At the HSE06-D3(BJ)//r²SCAN+rVV10 level, the etch step (*O)2(*SiCl)SiCl + Cl2(g) → (*O)2SiCl2 + *SiCl2 (Cl2 breaking the Si-Si dimer bond; O inserted in two of its back bonds) on chlorine-passivated Si(100)-2×1 surface with one chlorine atom on each dimer atom (simulation cell of 1.18 nm²) (remark: its k-points omit Γ, so the gap may be too wide) shows a computed band gap of the thin slab before the reaction step, including surface states of 2.07 eV, a highest occupied orbital energy of the initial slab on the absolute vacuum scale of -6.54 eV, a slab LUMO energy vs. vacuum before the reaction step of -4.48 eV, a computed electronic gap of the thin slab model at the TS geometry, counting surface states of 1.72 eV and a computed Eg of the thin slab with adsorbed products, surface states included of 2.09 eV. At the r²SCAN+rVV10 level, the reaction O-GaMe2* + H2O → O-GaMe(OH)* + CH4 (co-reactant's ligand exchange; following O-H* + GaMe3 → O-GaMe2* + CH4; the grafted Ga is bonded to one O and one OH of the surface) on hydroxylated monoclinic HfO2(-111), with 2.3 terminal OH and 2.3 bridging OH per nm² (1.31 nm² cell) shows a computed thin-slab band gap including surface states before the reaction of 4.50 eV, a computed E_gap (thin slab, incl. surface states, TS) of 4.77 eV and a computed E_gap (thin slab, incl. surface states, after reaction, any gas product removed) of 4.82 eV. At the HSE06-D3(BJ)//r²SCAN+rVV10 level, the reaction O-H* + ZrBr4 → O-ZrBr3* + HBr (first ligand exchange) on α-cristobalite SiO2(101) at a hydroxyl coverage of 4.9 nm⁻² (one OH per silanol Si) (in-plane supercell area of 1.63 nm²) shows a computed thin-slab band gap including surface states before the reaction of 7.75 eV, a top of the slab's occupied states referenced to vacuum before the step of -9.19 eV, an energy of the slab's lowest unoccupied state relative to the vacuum level before reaction of -1.44 eV, a computed E_gap (thin slab, incl. surface states, after reaction, any gas product removed) of 4.84 eV, a post-reaction HOMO level of the slab relative to E_vac (any gaseous by-product removed) of -8.17 eV and an E_LUMO − E_vac of the slab after reaction, with any gaseous byproduct removed of -3.33 eV. At the HSE06-D3(BJ)//r²SCAN+rVV10 level, the etch step F2(g) → F (on a further Ge) + F (on the site's own Ge), with none of the surface's bonds parted, though Ge-Ge is stretched to 3.0 Å (the first reaction of F2 near the Ge-Ge back bond of (*Ge)2(*GeH)GeH) on hydrogen-passivated Ge(100)-2×1 surface with one hydrogen atom on each dimer atom (simulation cell of 1.28 nm²) (remark: its k-points omit Γ, so the gap may be too wide) shows a computed band gap of the thin slab before the reaction step, including surface states of 1.75 eV, a highest occupied orbital energy of the initial slab on the absolute vacuum scale of -5.11 eV and a slab LUMO energy vs. vacuum before the reaction step of -3.36 eV. According to HSE06-D3(BJ)//r²SCAN+rVV10, the reaction O-H* + BCl3 → O-BCl2* + HCl (first ligand exchange) on chlorinated α-Al2O3(0001) carrying 5.1 terminal Cl and 5.1 μ-OH groups per nm² (in-plane supercell area of 1.37 nm²) has a computed thin-slab band gap including surface states before the reaction of 6.88 eV, a top of the slab's occupied states referenced to vacuum before the step of -9.46 eV and an energy of the slab's lowest unoccupied state relative to the vacuum level before reaction of -2.58 eV. According to HSE06-D3(BJ)//r²SCAN+rVV10, the etch step (*Si)GeCl3 + Cl2(g) → *SiCl + GeCl4(g) (Cl2 breaking the last Ge-Si back bond; once the site has reacted with 2 Cl2) on Cl-covered Si0.5Ge0.5(100) surface (2×1, 1 Cl on each dimer atom) (at the Ge that starts bonded to Cl at 2.18, Cl at 2.18, Cl at 2.19, Cl at 2.77 and Si at 2.53 Å, whose 2.53 Å bond breaks, 1.22 nm² cell) (remark: includes the strain of a crowded layer; its k-points omit Γ, so the gap may be too wide; may include the relief of strain in an etched pit; one random arrangement of the alloy) has a computed gap between the highest occupied and lowest unoccupied levels of the thin slab, surface states included, after the step and loss of any gaseous product of 1.90 eV, an E_HOMO of the reacted slab (E_vac = 0, any gas product removed) of -6.54 eV and an E_LUMO of the reacted slab (E_vac = 0, any gas product removed) of -4.63 eV.